First-principles data

Formula, Symmetry, Case, experimental value, Theory, Remark, Result
AlBP2, P3m1, -, -, PBEsol, doubtful: the gap is so narrow that the bands may be inverted, electron band mass 0.28 m0
platinum disulfide, -, "2D form, two layers, parallel, S over Pt", -, PBE, -, calculated E_g 1.16 eV
BaSrPt2AsP, P3m1, 1 + 1 superlattice, -, PBEsol, -, density 8.491 g/cc; mean nearest-neighbour (NN) spacing 2.713 Å; a-axis lattice constant 4.190 Å; c lattice constant 9.273 Å; mean bond length at the As site for 3-fold coordination 2.420 Å; mean bond length at the P site for 3-fold coordination 2.419 Å
NbCrAlC, P63mc, -, -, PBE, -, calculated E_g 0.00 eV
MoTe2, -, "sheet, two layers, parallel, Te over a hollow", -, r2SCAN, -, calculated E_g 1.10 eV
YTaSiGe, Pc, 2 + 2 superlattice, -, MACE-MPA-0 (machine-learned potential), -, formation energy from the elements -0.46 eV atom⁻¹
ZrSnSe2S2, Pm, 1 + 1 superlattice, -, PBE+D3(BJ), -, formation energy from the elements -0.91 eV atom⁻¹
zirconium disulfide, -, 2D form, -, r2SCAN, doubtful: it includes the strain energy of another functional's geometry, formation energy from the elements -1.79 eV atom⁻¹
ordered In0.5Ga0.5As0.5P0.5, Pm, 2 + 2 superlattice, -, PBEsol, -, average volume per atom 23.9 Å³/atom
Zn2PI, P3m1, -, -, PBE+D3(BJ), -, average volume per atom 25.2 Å³/atom
Ta2CN, P-6m2, 1 + 1 superlattice, -, BLYP, -, N(E) within ~0.4 eV of E_F 0.522 states/eV per atom
ordered Ta0.5Nb0.5C, Pmma, -, -, PBE, -, density 11.01 g/cc; mean nearest-neighbour (NN) spacing 2.240 Å; a-axis lattice constant 5.358 Å; cell length b 3.111 Å; c lattice constant 5.388 Å; mean bond length at the C site for 6-fold coordination 2.241 Å
CsCl-type cesium iodide, -, -, band gap = 6.2 eV, PBE+D3(BJ), -, calculated E_g 3.99 eV
indium monoselenide, -, "2D form, two layers, parallel, Se over a hollow", -, PBE+D3, -, E_vac − E_CBM 4.62 eV
SrBaHfSnO6, P4mm, 1 + 1 superlattice, -, LDA, -, average volume per atom 13.5 Å³/atom
MgZnCd2Te4, P-4m2, 1 + 1 superlattice, -, PBEsol, doubtful, static dielectric constant 10.7
ordered Mg0.5Cd0.5SiAsP, C2, 1 + 1 superlattice, -, LDA, -, electron band mass 0.45 m0
CoPtNi2Cu2, P3m1, 1 + 1 superlattice, -, PBEsol, -, formation energy from the elements 0.06 eV atom⁻¹
molybdenum diselenide, -, 2D form, -, r2SCAN+rVV10, -, ionization potential 5.53 eV
HfZrNbN3, P3m1, -, -, PET-OMat-S (machine-learned potential), -, formation energy from the elements -1.54 eV atom⁻¹
WS2, -, sheet, -, rev-vdW-DF2, -, formation energy from the elements -0.94 eV atom⁻¹
ordered InTe0.5Se0.5, -, 2D form, -, SevenNet-l3i5+D3(BJ) (machine-learned potential), -, formation energy from the elements -0.31 eV atom⁻¹
lithium bismuthate, R-3c, -, -, SevenNet-0 (machine-learned potential), -, VRH shear modulus G 51.39 GPa; E_Hill 131.3 GPa; single-crystal elastic constant C11 178.1 GPa; single-crystal elastic constant C12 73.41 GPa; single-crystal elastic constant C13 66.36 GPa; single-crystal elastic constant C33 129.6 GPa
SnS2, -, "sheet, two layers, parallel, S over S", -, PBEsol+D3, -, calculated E_g (direct) 1.746 eV
ordered Sn0.5Ge0.5S0.75SeTe0.25, P3m1, 2 + 2 superlattice, -, rev-vdW-DF2, -, N(E) within ~0.4 eV of E_F 0.336 states/eV per atom
Cu2AgIn, P4/mmm, -, -, WC, -, average volume per atom 15.3 Å³/atom
Sc2SeTe2, -, sheet, -, PBE+D3(BJ), -, formation energy from the elements -1.26 eV atom⁻¹
TiWCo4Al2, P4/mmm, 1 + 1 superlattice, -, PBEsol, doubtful: it includes the strain energy of another functional's geometry, formation energy from the elements -0.33 eV atom⁻¹
HgPbMg2Se4, P3m1, 3 + 3 superlattice, -, PBEsol, -, average volume per atom 29.6 Å³/atom
tin ditelluride, -, 2D form, -, PBE+D3(BJ), -, a-axis lattice constant 4.055 Å; mean nearest-neighbour (NN) spacing 2.953 Å; height difference Δz between the highest and lowest atoms 3.599 Å
ScInB2O6, R32, 2 + 2 superlattice, -, PBEsol, -, density 4.498 g/cc; mean nearest-neighbour (NN) spacing 1.534 Å; a-axis lattice constant 4.812 Å; c lattice constant 30.65 Å; mean bond length at the Sc site for 6-fold coordination 2.121 Å; mean bond length at the In site for 6-fold coordination 2.172 Å
ordered Hf0.5Zr0.5Ge0.5Si0.5O4, I-4, 1 + 1 superlattice, -, MACE-MPA-0 (machine-learned potential), -, bulk modulus K 216 GPa